compound & space group & method & result \\
\hline
Na2AlBr5 & Cmcm, #63 & r2SCAN with spin–orbit coupling & valence-band spin-splitting energy 0.00 meV; coefficient α of the SOC-induced valence-band spin splitting 0.00 eV Å; conduction-electron spin splitting 0.00 meV; coefficient α of the linear-in-k spin splitting in the conduction band 0.00 eV Å \\
C17H20N2O & P1 & r2SCAN with spin–orbit coupling & valence-band spin-splitting energy 0.00 meV; conduction-electron spin splitting 0.00 meV \\